First-principles data

Ti2IrPtSi4 (Pm), +0.75% shear, axes [010] and [100]; r2SCAN+D3(BJ)-ATM; DOS within ~0.2 eV of EF 0.404 states/eV per atom
ZrHfNbN3 (Imm2); WC; DOS within ~0.2 eV of EF 0.326 states/eV per atom